zircon-type hafnium orthosilicate, Ti on the Hf site complexed with a Si vacancy, charge -3, spin 1/2, about Cs symmetry, nucleus: Ti with 6 O at 1.75 to 2.39 Å, part of the defect, 3.73 Å from the atom with the most spin
functional: HSE
remark: not checked against measurements
e²qQ/h of ⁴⁷Ti: -22.8 MHz
EFG asymmetry parameter η: 0.50

rutile titania, Os on the Ti site, charge +1, spin 3/2, about D2h symmetry, nucleus: Ti with 6 O at 1.89 to 2.01 Å, 3.02 Å from the atom with the most spin, mean of 2 alike
functional: r2SCAN on HSE06 geometries
remark: not checked against measurements
e²qQ/h of ⁴⁷Ti: -15.3 MHz

hafnium dioxide (HfO2) (space group Pca2_1, #29), Ti on the Hf site complexed with H in an interstitial position, charge 0, spin 1/2, about C1 symmetry, nucleus: Ti with 7 O at 2.08 to 2.34 Å and 1 H at 2.30 Å, part of the defect and with the most spin
functional: PBEsol on HSE06 geometries
remark: not checked against measurements; the electron may be partly the host's own
e²qQ/h of ⁴⁷Ti: 50.2 MHz